Computed values

With r2SCAN on HSE06 geometries, we obtain for C on O's site next to In on Hf's site in monoclinic HfO2 [P21/c] (charge 0, spin 1/2, on the O site with 3 Hf at a mean 2.08 Å, about C1 symmetry, nucleus: O with 4 Hf at 2.12 to 2.26 Å, 2.64 Å from the atom with the most spin) (remark: in a test radical the isotropic part was over 25% off the all-electron value) an isotropic ¹⁷O hyperfine coupling a of -13.0 MHz and an axial ¹⁷O hyperfine coupling b (A∥ = a + 2b) of -3.41 MHz. Calculations on Li on Ga's site next to a vacancy of O in beta-Ga2O3 [C2/m] (charge -1, spin 1/2, on the O site with 3 Ga at a mean 1.91 Å and the Ga site with 6 O at a mean 2.00 Å, about C1 symmetry, nucleus: O with 3 Ga at 1.84 to 1.94 Å, 1.86 Å from the atom with the most spin) with PBEsol on HSE06 geometries (remark: this charge is never the stable one) yield an isotropic ¹⁷O hyperfine coupling a of -52.1 MHz, an axial ¹⁷O hyperfine coupling b (A∥ = a + 2b) of -11.4 MHz, a quadrupole coupling eQVzz/h of ¹⁷O of 6.55 MHz and a net spin on the atom (in its Voronoi cell) of 0.073 electrons. Calculations on the (Ga_Ge–Ga_Ge) defect complex in argutite (GeO2) (charge 0, spin 1, about Cs symmetry, nucleus: O with 3 Ge at 1.89 to 1.90 Å, 2.61 Å from the atom with the most spin, mean of 2 alike) with HSE06 yield an isotropic ¹⁷O hyperfine coupling a of -2.38 MHz, an axial ¹⁷O hyperfine coupling b (A∥ = a + 2b) of -2.83 MHz, a quadrupole coupling eQVzz/h of ¹⁷O of 7.76 MHz, a field-gradient asymmetry η of 0.15, a net spin on the atom (in its Voronoi cell) of 0.029 electrons and a net s spin on the atom (in its PAW sphere) of 0.001 electrons. Calculations on the (Zn_Al–Mg_Al) defect complex in alpha-Al2O3 [R-3c, No. 167] (charge -1, spin 1/2, about C1 symmetry, nucleus: O with 3 Al at 1.83 to 1.94 Å and 1 Zn at 1.92 Å, 3.92 Å from the atom with the most spin) with PBEsol on HSE06 geometries (remark: HSE06, which gave the structure, may spread the hole too far) yield an isotropic ¹⁷O hyperfine coupling a of -15.4 MHz, an axial ¹⁷O hyperfine coupling b (A∥ = a + 2b) of -16.2 MHz, a quadrupole coupling eQVzz/h of ¹⁷O of 2.76 MHz and a net spin on the atom (in its Voronoi cell) of 0.098 electrons. With DD-PBE0 on HSE06 geometries, we obtain for the (Ti_Hf–La_Zr) defect complex in HfO4Zr [Pc, No. 7] (polar orthorhombic phase, Hf and Zr in alternate (001) planes, charge 0, spin 1/2, about C1 symmetry, nucleus: O with 2 Zr at 2.04 to 2.17 Å and 1 Hf at 2.13 Å, 2.71 Å from the atom with the most spin) (remark: a lower, rearranged state exists) an isotropic ¹⁷O hyperfine coupling a of -2.04 MHz, an axial ¹⁷O hyperfine coupling b (A∥ = a + 2b) of -3.50 MHz, a quadrupole coupling eQVzz/h of ¹⁷O of 1.48 MHz and a net spin on the atom (in its Voronoi cell) of 0.019 electrons. Calculations on the (V_O–Sr_Zr) defect complex in monoclinic O2Zr (charge +1, spin 1/2, on the O site with 3 Zr at a mean 2.09 Å, about C1 symmetry, nucleus: O with 4 Zr at 2.17 to 2.27 Å, 2.82 Å from the atom with the most spin) with r2SCAN on HSE06 geometries (remark: this charge is never the stable one; in a test radical the isotropic part was over 25% off the all-electron value) yield an isotropic ¹⁷O hyperfine coupling a of -5.04 MHz and an axial ¹⁷O hyperfine coupling b (A∥ = a + 2b) of -4.30 MHz. Calculations on Na on Mg's site next to a vacancy of Mg in MgO [Fm-3m] (charge +1, spin 2, about C2v symmetry, nucleus: O with 4 Mg at 2.02 to 2.21 Å and 1 Na at 2.25 Å, with the most spin, mean of 2 alike) with PBEsol on HSE06 geometries yield an isotropic ¹⁷O hyperfine coupling a of -5.91 MHz, an axial ¹⁷O hyperfine coupling b (A∥ = a + 2b) of -16.4 MHz, a quadrupole coupling eQVzz/h of ¹⁷O of -8.09 MHz and a net spin on the atom (in its Voronoi cell) of 0.581 electrons. With HSE06, we obtain for the (S_O–Al_Si) defect complex in α-quartz O2Si [P3_221, No. 154] (charge 0, spin 1/2, about C1 symmetry, nucleus: O with 2 Si at 1.61 to 1.62 Å, 3.36 Å from the atom with the most spin) an isotropic ¹⁷O hyperfine coupling a of -4.85 MHz, an axial ¹⁷O hyperfine coupling b (A∥ = a + 2b) of -1.47 MHz, a quadrupole coupling eQVzz/h of ¹⁷O of -5.33 MHz, a field-gradient asymmetry η of 0.31, a net spin on the atom (in its Voronoi cell) of 0.012 electrons and a net s spin on the atom (in its PAW sphere) of 0.001 electrons. With PBEsol on HSE06 geometries, we obtain for the (N_O–N_O) defect complex in hafnon (HfO4Si) (charge -1, spin 1/2, about C1 symmetry, nucleus: O with 1 Si at 1.62 Å and 2 Hf at 2.18 to 2.23 Å, 2.85 Å from the atom with the most spin) (remark: this charge is never the stable one) an isotropic ¹⁷O hyperfine coupling a of -7.02 MHz, an axial ¹⁷O hyperfine coupling b (A∥ = a + 2b) of -2.68 MHz and a net spin on the atom (in its Voronoi cell) of 0.015 electrons.